monoclinic titanium chromium nitride Ti2CrN3 (#12), Bi on the Ti site (Bi(Ti)) (site 2 of 3), doped with 12.5% bismuth by PBEsol+DMFT -> largest long-lived d-shell local moment in the paramagnetic state 2.415 μ_B, maximum short-time (τ = 0) d-shell moment 2.776 μ_B
(11-20) rhombohedral chromium gallium carbide Cr2GaC surface (#166), d_slab = 7.1 Å by PBEsol+DMFT -> largest long-lived d-shell local moment in the paramagnetic state 2.571 μ_B, maximum short-time (τ = 0) d-shell moment 3.047 μ_B
(11-20) rhombohedral vanadium sulfide V2S3 surface (#167), d_slab = 5.6 Å by PBEsol+DMFT -> largest long-lived d-shell local moment in the paramagnetic state 0.905 μ_B, maximum short-time (τ = 0) d-shell moment 2.016 μ_B, quasiparticle mass renormalization 1.910
(11-20) trigonal magnesium nickel oxide Mg2NiO3 surface (#164), d_slab = 8.9 Å by PBEsol+DMFT -> largest long-lived d-shell local moment in the paramagnetic state 1.903 μ_B, maximum short-time (τ = 0) d-shell moment 1.929 μ_B
cubic niobium sulfide Nb3S (#223) by PBEsol+DMFT -> largest long-lived d-shell local moment in the paramagnetic state 0.000 μ_B, maximum short-time (τ = 0) d-shell moment 1.715 μ_B, quasiparticle mass renormalization 1.088
tetragonal FeCo2Al3 intermetallic (#123) by PBEsol+DMFT -> largest long-lived d-shell local moment in the paramagnetic state 0.523 μ_B, maximum short-time (τ = 0) d-shell moment 1.692 μ_B, quasiparticle mass renormalization 1.569
Mg2Sc3MnS8 (R-3m), Na substituting for Mg, 1 in 4 by PBEsol+DMFT -> largest long-lived d-shell local moment in the paramagnetic state 3.951 μ_B, maximum short-time (τ = 0) d-shell moment 4.072 μ_B
cubic MnRh2Ga intermetallic (#225), (110) slab, d_slab = 6.3 Å by PBEsol+DMFT -> largest long-lived d-shell local moment in the paramagnetic state 4.063 μ_B, maximum short-time (τ = 0) d-shell moment 4.148 μ_B